Calculated properties

Compound & Space group & Functional & Formation energy [eV/atom] \\
\hline
TbHoNCl₃ & C2/m & r²SCAN+rVV10 & -2.55 \\
AcFeN₂ & P3₁21 & r2SCAN meta-GGA & -0.94 \\
Y6CTe2 & P21/c & r²SCAN+rVV10 & -0.82 \\
MoRh₂Ir & Ama2 & r2SCAN meta-GGA & -0.30 \\
La₂AgAu₃Sn₄ & P4̄m2 & r2SCAN meta-GGA & -0.62 \\
Ti₃Ir₄Zn & Pmma & r2SCAN meta-GGA & -0.82 \\
Sr₂ZnFeO₆ & Fm3̄m & r²SCAN+U & -2.04 \\
AcCrO4Br & C2/m & r2SCAN meta-GGA & -2.51 \\